DFT results

rhombohedral RbBrF₂ [#166] ((0001) biaxial strain, ε = -0.75%) was studied in vdW-DF3-opt1, where its calculated bandgap equals 2.7 eV.

orthorhombic KRbAsOF₅ [#44] was studied in HSE, where its calculated bandgap equals 5.5 eV.

Within HSE, chalcopyrite CuInS₂ is found to have a calculated bandgap of 1.2 eV. Experiment gives it a band gap of 1.54 eV (chalcopyrite).

LiAgAlGaS4 [I-4] was studied in HISS, where its calculated bandgap equals 3.5 eV.

SrInClBr2 [P21/m] (-1.2% biaxial strain in the (001) plane) was studied in HSE, where its calculated bandgap equals 3.6 eV.

Within HSE, monoclinic AlGa₂PO₇ [#8] is found to have a calculated bandgap of 6.0 eV.

Within DD-PBE0, InAl3P2As2 [R3m] (at 4 GPa) is found to have a calculated bandgap of 1.8 eV.

hexagonal SiO₂ [#182] (shear strain of +1.12% between the [112̄0] and [11̄00] directions) was studied in HSE, where its calculated bandgap equals 7.3 eV. In the lab, unstrained SiO2 (quartz, P3121) shows a band gap of 9.0 eV (approximate).

tetragonal BaMgAg₂Te₂F₂ [#99] was studied in r²SCANh, where its calculated bandgap equals 1.2 eV.

Within mTASK, tetragonal AgHg₂GaS₄ [#121] ((001) biaxial strain, ε = -1%) is found to have a calculated bandgap of 1.2 eV.

Within GGA-PBEsol, monoclinic Zn₂Sn₂As₃Sb [#5] (-2.4% (001) biaxial strain, out-of-plane dimension fixed) is found to have a calculated bandgap of 0.0 eV.

Within HSE, orthorhombic PtAu₅ [#65] ((100) biaxial strain, ε = -1.2%) is found to have a calculated bandgap of 0.0 eV.

Within BLYP, rhombohedral CuAlSn₂O₆ [#146] is found to have a calculated bandgap of 0.0 eV.

Within HISS, orthorhombic HfV₂Si₆ [#21] is found to have a calculated bandgap of 0.0 eV.

Within PBEsol+DMFT, tetragonal Co₂PdPt₅ [#139] (-1.2% uniaxial strain parallel to [001]) is found to have a calculated bandgap of 0.0 eV.

Mg3Cd3Se2Te4 [P3m1] (-1% biaxial strain in the (0001) plane) was studied in GLLB-SC, where its calculated bandgap equals 1.9 eV.